DFT results

OH⁻ attack on a Si(OH)3-OSi(OSiH3)3 cluster representing SiO2 with Si–O bond rupture in aqueous medium (3 extra explicit H2O, [etchant] = 1 M, associative pathway) was studied in LC-ωPBE-D3(BJ)/SMD//B3LYP-D4 (remark: this method missed its lab check), where its Gibbs energy of the reactant complex relative to the separated reactants (25 °C) equals -11.1 kJ/mol, its Gibbs energy of the first transition state relative to the separated reactants (Si-O forms and H transfer, 25 °C) equals 43.4 kJ/mol, its Gibbs energy of the intermediate relative to the separated reactants (adduct, 25 °C) equals 9.5 kJ/mol, its Gibbs energy of the second transition state relative to the separated reactants (Si-O breaks, 25 °C) equals 28.3 kJ/mol and its Gibbs energy of the product complex relative to the separated reactants (25 °C) equals -7.8 kJ/mol.